Simulation summary

| compound | space group | system | method | remark | orbital MR (B ⊥ I, Bλ = 100 T nm, three-axis average) [%] | orbital MR (B ⊥ I, Bλ = 1000 T nm, three-axis average) [%] | longitudinal orbital MR (three-axis average, field × mean free path = 100 T nm) [%] | longitudinal orbital MR (three-axis average, field × mean free path = 1000 T nm) [%] |
|---|---|---|---|---|---|---|---|---|
| BaIr₂B₂ | I4/mmm | r2SCAN-relaxed structure | PBEsol + Boltzmann transport with a constant mean free path | not checked against measurements | 1.4 | 50 | 0.41 | 10 |
| BaTl4 | C2/m | r2SCAN structure, axes b < c < a | PBEsol + Boltzmann transport with a constant mean free path | not checked against measurements | 5.4 | 120 | 2.9 | 43 |
| Y₃Ru | Pnma | DFT-r2SCAN optimised structure, c0 < a0 < b0 | LAK + Boltzmann transport with a constant mean free path | not checked against measurements | 4.9 | 100 | 2.9 | 45 |
| YPdSi | Pmmn | relaxed using the r2SCAN functional, a the shortest axis and b the longest | r²SCAN + Boltzmann transport with a constant mean free path | not checked against measurements | 2.3 | 46 | 0.83 | 11 |
| KAu₄In₂ | I4/mcm | r2SCAN-relaxed structure | LAK + Boltzmann transport with a constant mean free path | not checked against measurements | 8.1 | 130 | 5.0 | 53 |
| Rh₃Se₈ | R-3 | r2SCAN-relaxed structure | LAK + Boltzmann transport with a constant mean free path | not checked against measurements | 0.60 | 30 | 0.42 | 12 |
| TiRuGe | Ima2 | DFT-r2SCAN optimised structure, c0 < a0 < b0 | r²SCAN + Boltzmann transport with a constant mean free path | not checked against measurements | 1.7 | 41 | 0.61 | 10 |
| L21 CuAuZn₂ | - | r2SCAN-relaxed structure | r²SCAN + Boltzmann transport with a constant mean free path | not checked against measurements; the lattice has imaginary phonons at 295 K in one or more functionals | 0.50 | 18 | 0.22 | 8.6 |
| Zr₂InC MAX phase | - | r2SCAN-relaxed structure | LAK + Boltzmann transport with a constant mean free path | not checked against measurements | 1.6 | 56 | 0.28 | 5.2 |
| covellite copper(II) sulfide | P6₃/mmc | r2SCAN-relaxed structure | HSE06 + Boltzmann transport with a constant mean free path | not checked against measurements | 0.79 | 27 | 0.51 | 5.5 |
| half-Heusler MgNiSb | - | r2SCAN-relaxed structure | HSE06 + Boltzmann transport with a constant mean free path | not checked against measurements | 0.61 | 18 | 0.65 | 17 |
| SrCu₂Ga | R-3m | r2SCAN-relaxed structure | PBEsol + Boltzmann transport with a constant mean free path | not checked against measurements | 1.4 | 30 | 0.79 | 13 |